compound & symmetry & method & result \\
\hline
Li16Zn8Ge8O31(O2) & #1 & r2SCAN & hole self-trapping energy 1.14 eV; depth of the self-trapped hole's level 2.43 eV \\
Ta3O6N & Cm & HSE06 & magnetic moment 0.0 μB per atom \\